Computed values

- Sc₃Si₂S (No. 51): DFT-r2SCAN density 3.17 g/cm3, formation energy with respect to competing phases 205 meV atom⁻¹, cohesive energy 5.15 eV/atom, N(E_F) 0.46 per eV per atom
- Y₁₀HfN₁₂ (No. 139): DFT-r2SCAN density 6.10 g/cm3, formation energy with respect to competing phases 41 meV atom⁻¹, cohesive energy 6.42 eV/atom, N(E_F) 0.10 per eV per atom
- zinc-blende lithium fluoride: DFT-r2SCAN density 2.18 g/cm3, formation energy with respect to competing phases 44 meV atom⁻¹, cohesive energy 4.36 eV/atom; vs measured: LiF (Fm-3m): density = 2.59 g/cm³, cohesive energy = 203.8 kcal/mol
- Cs5Rb10Cu15SbO4(AsO4)9 (Cm): DFT-r2SCAN density 4.44 g/cm3, formation energy with respect to competing phases 38 meV atom⁻¹, cohesive energy 4.03 eV/atom
- LaAl₄ (No. 74): DFT-r2SCAN density 3.93 g/cm3, formation energy with respect to competing phases 43 meV atom⁻¹, cohesive energy 4.00 eV/atom, N(E_F) 0.30 per eV per atom; vs measured: LaAl4 (tetragonal, I4/mmm): density = 4.08 g/cm³ (X-ray density)
- LiAg2Mg4In2AlS10 (C2): DFT-r2SCAN density 3.27 g/cm3, formation energy with respect to competing phases 26 meV atom⁻¹, cohesive energy 3.77 eV/atom
- Li₆Zn₆SbO₄(AsO₄)₅ (No. 1): DFT-r2SCAN density 4.01 g/cm3, formation energy with respect to competing phases 30 meV atom⁻¹, cohesive energy 4.21 eV/atom
- Al3SbP2 (P-421m): r2SCAN+rVV10 density 3.19 g/cm3, formation energy with respect to competing phases 49 meV atom⁻¹, cohesive energy 4.04 eV/atom
- LuP2O2N3 (Pnma): DFT-r2SCAN density 5.46 g/cm3, formation energy with respect to competing phases 58 meV atom⁻¹, cohesive energy 5.69 eV/atom
- FeCoSi2 (P21): DFT-r2SCAN density 6.63 g/cm3, formation energy with respect to competing phases -10 meV atom⁻¹, cohesive energy 5.08 eV/atom, N(E_F) 0.15 per eV per atom
- Fe6Sb6O17 (P-4): r2SCAN+U density 5.30 g/cm3, formation energy with respect to competing phases 50 meV atom⁻¹
- Sr₅Al₅Ge (No. 187): r2SCAN+rVV10 density 3.52 g/cm3, formation energy with respect to competing phases 27 meV atom⁻¹, cohesive energy 3.33 eV/atom, N(E_F) 0.37 per eV per atom
- CuAl₂O₃(OH) (No. 31): r2SCAN+D4 density 4.32 g/cm3, formation energy with respect to competing phases 17 meV atom⁻¹
- ScZrTi₆N₈ (No. 225): DFT-r2SCAN density 5.52 g/cm3, formation energy with respect to competing phases 64 meV atom⁻¹, cohesive energy 6.68 eV/atom, N(E_F) 0.42 per eV per atom
- Cs₂AgScCl₆ (No. 225): r2SCAN+rVV10 density 3.75 g/cm3, formation energy with respect to competing phases -19 meV atom⁻¹, cohesive energy 3.86 eV/atom
- KTaW₆S₁₄ (No. 174): r2SCAN+rVV10 density 5.86 g/cm3, formation energy with respect to competing phases 0 meV atom⁻¹, cohesive energy 5.68 eV/atom
- MoCo3Ni8 (R-3m): DFT-r2SCAN density 9.35 g/cm3, formation energy with respect to competing phases 120 meV atom⁻¹, cohesive energy 4.66 eV/atom, N(E_F) 1.07 per eV per atom
- Nb11VB12 (Pm): DFT-r2SCAN density 7.39 g/cm3, formation energy with respect to competing phases 24 meV atom⁻¹, cohesive energy 7.05 eV/atom, N(E_F) 0.20 per eV per atom
- ordered AgTa₀.₅Nb₀.₅O₃ (No. 12): DFT-r2SCAN density 6.82 g/cm3, formation energy with respect to competing phases -3 meV atom⁻¹, cohesive energy 5.88 eV/atom
- Y2GaSi (P21/m): DFT-r2SCAN density 5.02 g/cm3, formation energy with respect to competing phases -16 meV atom⁻¹, cohesive energy 4.79 eV/atom, N(E_F) 0.37 per eV per atom
- Cs2LiLuCl6 (Fm-3m): DFT-r2SCAN density 3.88 g/cm3, formation energy with respect to competing phases -18 meV atom⁻¹, cohesive energy 3.95 eV/atom
- GdBi₅MnGe₅Te₁₅ (No. 8): r2SCAN+rVV10 density 6.96 g/cm3, formation energy with respect to competing phases 49 meV atom⁻¹, cohesive energy 3.21 eV/atom
- SrCa2Br2F4 (I4/mmm): DFT-r2SCAN density 3.93 g/cm3, formation energy with respect to competing phases 48 meV atom⁻¹, cohesive energy 4.94 eV/atom
- Rb₃Mg₃CH₃Br₈ (No. 40): r2SCAN+rVV10 density 3.70 g/cm3, formation energy with respect to competing phases 32 meV atom⁻¹, cohesive energy 3.34 eV/atom